Simulation summary

With r2SCAN, we obtain for U3Si in C2/m (remark: the magnetic order is undecided) a magnetic moment of 0.00 μ_B/atom. With r2SCAN, we obtain for NaTaWN₄ in I-4 a magnetic moment of 0.00 μ_B/atom. Calculations on MgSnSe in Cm with r2SCAN+rVV10 yield a magnetic moment of 0.00 μ_B/atom. Calculations on Y₃N in P-3m1 with r2SCAN yield a magnetic moment of 0.00 μ_B/atom. With r2SCAN+U, we obtain for NiVO₂ in R-3m a magnetic moment of 0.00 μ_B/atom. With r2SCAN, we obtain for Nb₅Co₃ in P4/mmm a magnetic moment of 0.65 μ_B/atom. Calculations on Ni₂SiTe₄ in P-3m1 with r2SCAN+rVV10 yield a magnetic moment of 0.00 μ_B/atom. With r2SCAN+rVV10, we obtain for Al₂HfS₅ in P-3m1 a magnetic moment of 0.00 μ_B/atom. Calculations on NaLiGa₂Te₄ in I-4 with r2SCANh yield a magnetic moment of 0.00 μ_B/atom. Calculations on Cu₃InAlBi₃ in P3m1 with r2SCAN+rVV10 yield a magnetic moment of 0.00 μ_B/atom. Calculations on YCuNiS₄ in Pc with r2SCAN+rVV10 yield a magnetic moment of 0.00 μ_B/atom. Calculations on CuSc2TaN4 in P21/m with r2SCAN yield a magnetic moment of 0.00 μ_B/atom. In the lab, MnFe2O4 (spinel, Fd-3m) shows a saturation moment per atom of 0.714 μB (0 K). With r2SCAN+U, we obtain for MnFe₂O₄ (manganese ferrite) in Pm a magnetic moment of 0.71 μ_B/atom. Calculations on Li₃AlF₆ (lithium hexafluoroaluminate) in Pm-3n with r2SCAN0 yield a magnetic moment of 0.00 μ_B/atom. With r2SCAN+rVV10, we obtain for Zn₂SnSbAsTe in P3m1 a magnetic moment of 0.00 μ_B/atom. Calculations on PbF2 in Fm-3m with r2SCAN+rVV10 yield a magnetic moment of 0.00 μ_B/atom. Calculations on CuAu₅Se₃ in P2₁/m with r2SCAN+rVV10 yield a magnetic moment of 0.00 μ_B/atom. Calculations on Tl₂Cu₄Co₂S₅ in I4/mmm with r2SCAN yield a magnetic moment of 0.00 μ_B/atom. With r2SCAN+rVV10, we obtain for CoGa₂VTe₆ in P6₃/mmc (remark: the magnetic order is undecided) a magnetic moment of 0.00 μ_B/atom. Calculations on Si3PCl in Pmn21 with vdW-DF-cx yield a magnetic moment of 0.00 μ_B/atom. With r2SCAN+U+rVV10, we obtain for NiCo₂SnO₆ in R-3 a magnetic moment of 0.00 μ_B/atom. Calculations on Mo3GaC2 in R-3m with r2SCAN yield a magnetic moment of 0.00 μ_B/atom. With r2SCAN, we obtain for Si₃PH₆ in I2₁3 a magnetic moment of 0.00 μ_B/atom. Calculations on TiAu₆ in C2/m with r2SCAN yield a magnetic moment of 0.00 μ_B/atom. Calculations on MnAuNbS4 in I222 with r2SCAN+rVV10 yield a magnetic moment of 0.00 μ_B/atom. With r2SCAN, we obtain for ZrTi3C2 in P-3m1 (remark: the magnetic order is undecided) a magnetic moment of 0.07 μ_B/atom. With r2SCAN, we obtain for Zn₂MoTc₂N₆ in P1 a magnetic moment of 0.00 μ_B/atom. Calculations on Mo₆AgC in R-3 with r2SCAN yield a magnetic moment of 0.00 μ_B/atom. Calculations on Li₂₃PdTe₁₂ in P-4m2 with r2SCAN yield a magnetic moment of 0.00 μ_B/atom. Calculations on SnTaO₄ in I-42m with r2SCAN+rVV10 yield a magnetic moment of 0.00 μ_B/atom. With r2SCAN+rVV10, we obtain for Ti₃InBi in P4/nmm a magnetic moment of 0.00 μ_B/atom. Calculations on HfTa2C2 in R-3m with r2SCAN yield a magnetic moment of 0.00 μ_B/atom.